Compound	Symmetry	System	Method	r2SCAN-calculated energy of nondissociative adsorption of H2 [eV]
rhombohedral Lu3ScO6	R-3	(21-31) slab	r2SCAN	-0.23
orthorhombic PbPdO2	Imma	(011) slab	r2SCAN	-0.56
C49 ZrSi2	-	(010) slab	r2SCAN	-0.07
orthorhombic Ba3O2Te	Immm	(011) slab	r2SCAN	-0.10
rhombohedral Mg2Be17	R-3m	(10-11) slab	r2SCAN	-0.27
orthorhombic TiPt2Cd	Pmmn	(001) slab	r2SCAN	-0.24
HfNbO3N	P-1	(-111) surface	r2SCAN	-0.12
K2NiC2	P-3m1	(10-10) surface	r2SCAN	-0.08
Ho15Ga29Sb	Cm	(001) surface	r2SCAN	-0.23
monoclinic CaLa2SnO6	P21/c	(010) slab	r2SCAN	-0.14
rhombohedral Zn12TiS13	R3	(52-70) slab	r2SCAN	-0.40